According to r2SCAN meta-GGA, the (11-20) Mo2Ru5 surface in R-3m (slab thickness = 6.7 Å) has a surface energy γ of 2.8 J m-2.
According to r2SCAN meta-GGA, a substitutional silicon impurity at the phosphorus site (Si_P) (site 2 of 3) in In6N2P3Sb in Pm (sublattice concentration 1/6) has an electronic DOS in a window of about ±0.4 eV centered on the Fermi energy of 0.175 states/eV per atom.
At the r²SCAN+rVV10 level, a neutral vacancy on the tungsten sublattice (V_W) (site 2 of 3) in Ta2W3S9Se in R3m (45-site supercell, all Δμ = 0 relative to the elemental phases) shows an E_form of 5.7 eV.
At the DFT-LDA level, a slab model of the (001) surface of manganese disilicide (~15 Å thick, outermost Si replaced by Au) shows a magnetic moment per atom of 0.4 Bohr magnetons per atom.
At the r2SCAN meta-GGA level, Cr substituting for Nb in A15 Nb3Sn in Pm-3n (1 in 24) (remark: doubtful: it includes the strain energy of another functional's geometry) shows a substitution energy E_sub of 0.7 eV.
At the r2SCAN meta-GGA level, a neutral La vacancy (site 3 of 5) in La12Y3Sc in P4/mmm (32-atom cell) shows an electronic DOS in a window of about ±0.4 eV centered on the Fermi energy of 1.414 states/eV per atom.
According to HLE17, the (100) surface of Ag2TeI4 in I4/m (4.0 Å film) has a theoretical band gap of 0.0 eV.
According to DFT (PBEsol), Sr4Ag6AlGaSn8 in I-42m has an E_f of -0.4 eV/atom.